DFT results

Compound & Space group & Method & ΔE$_{f}$ [eV atom⁻¹] \\
\hline
Cu$_{3}$AuAl$_{4}$O$_{8}$ & R-3m & r2SCAN meta-GGA & -2.24 \\
La$_{9}$YAl$_{2}$N$_{5}$ & P4/mmm & r2SCAN meta-GGA & -1.08 \\
GaTiTe$_{3}$Cl & P-3m1 & r2SCAN+D4 & -0.80 \\
Ca$_{3}$ZnFe$_{12}$Ti$_{16}$O$_{48}$ & Cm & r2SCAN+U & -2.71 \\
Ca$_{2}$Cd$_{2}$As$_{2}$Se & R-3m & r2SCAN+rVV10 & -1.19 \\
CsLi$_{11}$Nb$_{12}$O$_{24}$ & P-3 & r2SCAN meta-GGA & -2.55 \\
Ir4CuB3 & I4/mcm & DFT (PBEsol) & -0.01 \\
HfZr4N & C2/c & DFT (PBEsol) & -0.68 \\
CaLaTe$_{2}$ & P4/mmm & r2SCAN+rVV10 & -1.85 \\
Li$_{6}$Co$_{7}$ & P6/m & r2SCAN meta-GGA & 0.23 \\
Co$_{2}$AlSb & P4/mmm & r2SCAN meta-GGA & -0.04 \\
Ni$_{7}$Te$_{4}$ & Immm & r2SCAN meta-GGA & 0.03 \\
B$_{6}$O$_{3}$N$_{4}$ & P-62m & r2SCAN meta-GGA & -1.82 \\
SrLaScTiO$_{6}$ & Pc & r2SCAN+U & -3.69 \\
IrCu3H & Imma & r2SCAN meta-GGA & 0.07 \\
CsTaW3Te2S6 & P-6m2 & r2SCAN+rVV10 & -0.92 \\